formula & system & theory & remark & result \\
\hline
O vacancy holding one H in amorphous In-Ti oxide (In:Ti = 5:1) & average over sites & HSE06 (relaxed in HSE06) + transition-state theory with r²SCAN prefactors & a learned potential made the glass; not checked against measurements; in r2SCAN it would probably ionise first at some sites & log10 of the lowest-barrier hop's rate per second (charge +1, from H on metal to a hydroxyl, at 100 °C) -0.9; log10 of the lowest-barrier hop's rate per second (charge +1, from H on metal to a hydroxyl, at 250 °C) 3.1; log10 of the lowest-barrier hop's rate per second (charge +1, from H on metal to a hydroxyl, at 400 °C) 5.4 \\
polar orthorhombic (Pca21) Hf0.5Zr0.5O2 & clamped to the polar phase's (011) plane at +2% biaxial strain, in its own lowest orientation, one quasi-random Hf16Zr16O64 cell & HSE06 on r²SCAN+rVV10 geometries & not checked against measurements & energy relative to the polar Pca21 film 0.0 meV per formula unit \\